Calculated properties

Compound & Symmetry & System & Method & Isotropic ¹³C hyperfine coupling constant [MHz] & Axial component b of the carbon-13 hyperfine tensor (A∥ = a + 2b) [MHz] & Atomic spin population (Voronoi partitioning) [electrons] & s contribution to the site's PAW-sphere spin magnetisation [electrons] & Atomic p spin population ρ$_{p}$ (PAW sphere) [electrons] \\
\hline
3C-SiC & F-43m & Ag on Si's site, 3C polytype, charge -1, spin 1, about C3v symmetry, nucleus: C with 3 Si at 1.82 to 1.84 Å and 1 Ag at 2.15 Å, with the most spin, mean of 3 alike & HSE06 & 22.9 & 17.3 & 0.378 & 0.013 & 0.203 \\